{"formula": "wurtzite cadmium selenide", "case": "substitutional Ir impurity at the Cd site", "xc": "r2SCAN+rVV10", "remark": "this charge state isn't settled", "nearest-neighbour distance dNN of Ir (neighbour: Se), charge +1 [Å]": 2.43, "Ir off-site displacement, q = +1 [Å]": 0.03}
{"formula": "ordered Mg0.125Zn0.875Se", "sg": "F-43m", "case": "substitutional Ir impurity at the Mg site, ordered alloy", "xc": "DD-RSH-CAM", "nearest-neighbour distance dNN of Ir (neighbour: Se), charge +2 [Å]": 2.36, "Ir off-site displacement, q = +2 [Å]": 0.08, "nearest-neighbour distance dNN of Ir (neighbour: Se), charge +1 [Å]": 2.39, "Ir off-site displacement, q = +1 [Å]": 0.04, "nearest-neighbour distance dNN of Ir (neighbour: Se), charge 0 [Å]": 2.49, "Ir off-site displacement, q = 0 [Å]": 0.00}